DFT results

[harmonic transition-state theory on RPBE//rev-vdW-DF2] *CCHCH₂CO + *O → *CCHCHCO + *OH on Ru(0001): log10 of the forward rate constant in site⁻¹ s⁻¹ at 200 °C and unit coverages = 0.6, log10 of the forward rate constant in site⁻¹ s⁻¹ at 300 °C and unit coverages = 2.8, log10 of the forward rate constant in site⁻¹ s⁻¹ at 400 °C and unit coverages = 4.3, base-10 logarithm of the per-site reverse rate constant in s⁻¹ at 300 °C and unit coverages = 5.3
[harmonic transition-state theory on r2SCAN+rVV10//rev-vdW-DF2] CHC(O)CF(O)O* → CHCO* + OCFO* on Cu(111) (remark: the same calculation in rev-vdW-DF2 missed its lab check on barriers): log10 of the rate constant of the forward reaction in s⁻¹ at 200 °C = 7.9, log10 of the rate constant of the forward reaction in s⁻¹ at 300 °C = 8.8, log10 of the rate constant of the forward reaction in s⁻¹ at 400 °C = 9.4, base-10 logarithm of the per-site reverse rate constant in s⁻¹ at 300 °C and unit coverages = -5.9
[harmonic transition-state theory on RPBE//rev-vdW-DF2] Ir(C₂H₄)F₅* → IrF₅* + C₂H₄* on Ir(111) (remark: only an estimate, as no saddle converged): log10 of the rate constant of the forward reaction in s⁻¹ at 200 °C = -3.9, log10 of the rate constant of the forward reaction in s⁻¹ at 300 °C = -0.5, log10 of the rate constant of the forward reaction in s⁻¹ at 400 °C = 1.9, base-10 logarithm of the per-site reverse rate constant in s⁻¹ at 300 °C and unit coverages = 1.7
[harmonic transition-state theory on rev-vdW-DF2] decomposition of surface-bound MoBr₂ to surface-bound MoBr and Br on Mo(110) with 23.2 coadsorbed B atoms per nm², A = 1.12 nm² (remark: this method missed its lab check on clean surfaces' barriers; no saddle, as the path falls straight to the products): log10 of the rate constant of the forward reaction in s⁻¹ at 200 °C = 12.4, log10 of the rate constant of the forward reaction in s⁻¹ at 300 °C = 12.4, log10 of the rate constant of the forward reaction in s⁻¹ at 400 °C = 12.4, base-10 logarithm of the per-site reverse rate constant in s⁻¹ at 300 °C and unit coverages = 8.7
[harmonic transition-state theory on rev-vdW-DF2] elementary step RhCl(PF₃)* → RhCl* + PF₃* over Rh(111) in the presence of 4.0 preadsorbed CO species per nm², A = 1.01 nm² (remark: this method missed its lab check on clean surfaces' barriers): log10 of the rate constant of the forward reaction in s⁻¹ at 200 °C = 7.1, log10 of the rate constant of the forward reaction in s⁻¹ at 300 °C = 8.0, log10 of the rate constant of the forward reaction in s⁻¹ at 400 °C = 8.7, base-10 logarithm of the per-site reverse rate constant in s⁻¹ at 300 °C and unit coverages = 7.3
[harmonic transition-state theory on rev-vdW-DF2] NH₂(a) + O(a) → NH(a) + OH(a) on TaSi₂(10-12) (Si-terminated) (remark: this method missed its lab check on barriers; the surface itself rearranges; the barrier may be too low, as DFT didn't follow the whole path): log10 of the forward rate constant in site⁻¹ s⁻¹ at 200 °C and unit coverages = 2.3, log10 of the forward rate constant in site⁻¹ s⁻¹ at 300 °C and unit coverages = 4.1, log10 of the forward rate constant in site⁻¹ s⁻¹ at 400 °C and unit coverages = 5.4, base-10 logarithm of the per-site reverse rate constant in s⁻¹ at 300 °C and unit coverages = 8.0
[harmonic transition-state theory on RPBE//rev-vdW-DF2] Si₃H₈(a) + Cl(a) → SiH₃SiH₂SiH₂(a) + HCl(a) on CoSi₂(111) (Si-terminated) (remark: an adsorbed state has a lower form, perhaps behind a barrier; a lower path, on which other bonds change too, may exist; a lower minimum lies just before the saddle; DFT didn't follow the whole path): log10 of the forward rate constant in site⁻¹ s⁻¹ at 200 °C and unit coverages = 2.1, log10 of the forward rate constant in site⁻¹ s⁻¹ at 300 °C and unit coverages = 3.8, log10 of the forward rate constant in site⁻¹ s⁻¹ at 400 °C and unit coverages = 5.1
[harmonic transition-state theory on r2SCAN+rVV10//rev-vdW-DF2] SiH₄_ad + Br_ad → SiH₃_ad + HBr_ad on TiSi(210) (Si-terminated, b < c < a) (remark: the same calculation in rev-vdW-DF2 missed its lab check on barriers; only an estimate, as no saddle converged): log10 of the forward rate constant in site⁻¹ s⁻¹ at 200 °C and unit coverages = -1.6, log10 of the forward rate constant in site⁻¹ s⁻¹ at 300 °C and unit coverages = 1.2, log10 of the forward rate constant in site⁻¹ s⁻¹ at 400 °C and unit coverages = 3.1, base-10 logarithm of the per-site reverse rate constant in s⁻¹ at 300 °C and unit coverages = 11.0
[harmonic transition-state theory on rev-vdW-DF2] the reaction NH3* + Br* → NH2* + HBr* on N/Ti-terminated TiN(100) (remark: this method missed its lab check on barriers; freeing the products takes more than this barrier; a lower minimum lies just before the saddle; no saddle was found on the path; a reactant or product has no intact minimum): log10 of the forward rate constant in site⁻¹ s⁻¹ at 200 °C and unit coverages = -6.8, log10 of the forward rate constant in site⁻¹ s⁻¹ at 300 °C and unit coverages = -3.1, log10 of the forward rate constant in site⁻¹ s⁻¹ at 400 °C and unit coverages = -0.5
[harmonic transition-state theory on r2SCAN+rVV10//rev-vdW-DF2] reaction Ti(N(CH3)2)2(Cp)* → Ti(N(CH3)2)(Cp)* + N(CH3)2* on Si-terminated C54-TiSi2(111) (remark: the same calculation in rev-vdW-DF2 missed its lab check on barriers): log10 of the rate constant of the forward reaction in s⁻¹ at 200 °C = 10.1, log10 of the rate constant of the forward reaction in s⁻¹ at 300 °C = 10.7, log10 of the rate constant of the forward reaction in s⁻¹ at 400 °C = 11.2, base-10 logarithm of the per-site reverse rate constant in s⁻¹ at 300 °C and unit coverages = 4.3
[harmonic transition-state theory on optB88-vdW//rev-vdW-DF2] formation of cyclo[CH₂CH₂CH₂CH₂CH]* and H* from cyclo[CH₂CH₂CH₂CH₂CH₂]* on the Si termination of MnP-type RhSi(011) (lattice constants b < a < c) (remark: the same calculation in rev-vdW-DF2 missed its lab check on barriers): log10 of the rate constant of the forward reaction in s⁻¹ at 200 °C = 1.2, log10 of the rate constant of the forward reaction in s⁻¹ at 300 °C = 3.1, log10 of the rate constant of the forward reaction in s⁻¹ at 400 °C = 4.5, base-10 logarithm of the per-site reverse rate constant in s⁻¹ at 300 °C and unit coverages = 0.5, log10 of the reactive sticking coefficient at 300 °C = -7.9
[harmonic transition-state theory on rev-vdW-DF2] CH₃CH(CH₃)NCHCHNC(CH₂)CH₃(ads) → CH₃CH(CH₃)NCHCHNC(CH)CH₃(ads) + H(ads) on CoAl(110) with mixed Al/Co termination (remark: this method missed its lab check on barriers; the program warned about an electronic state): log10 of the rate constant of the forward reaction in s⁻¹ at 200 °C = 11.5, log10 of the rate constant of the forward reaction in s⁻¹ at 300 °C = 11.9, log10 of the rate constant of the forward reaction in s⁻¹ at 400 °C = 12.1, base-10 logarithm of the per-site reverse rate constant in s⁻¹ at 300 °C and unit coverages = 8.1, log10 of the reactive sticking coefficient at 300 °C = 0.0
[harmonic transition-state theory on optB88-vdW//rev-vdW-DF2] reaction Al(C2H5)(hfac)* → Al(hfac)* + C2H5* on Al-terminated θ-CuAl2(001), hfac: hexafluoroacetylacetonate (remark: the same calculation in rev-vdW-DF2 missed its lab check on barriers): log10 of the rate constant of the forward reaction in s⁻¹ at 200 °C = 0.6, log10 of the rate constant of the forward reaction in s⁻¹ at 300 °C = 2.7, log10 of the rate constant of the forward reaction in s⁻¹ at 400 °C = 4.2, base-10 logarithm of the per-site reverse rate constant in s⁻¹ at 300 °C and unit coverages = 10.0